According to PBE+D3, the (10-11) facet of SrAl2Si2 (#164) (6.5 Å film) has a conduction band minimum below the vacuum level of 4.0 eV.
At the LDA level, a freestanding sheet of TiSn2S6 (#12) (1 layer) shows a conduction band minimum below the vacuum level of 6.0 eV.